Computed values

formula & symmetry & functional & remark & formation energy referenced to the R3 phases of Sn3SSe5 and Sn3STe5 [meV atom⁻¹] \\
\hline
Sn3STe3Se2 & P1 & DFT-LDA & doubtful: it includes the strain energy of another functional's geometry & 23.14 \\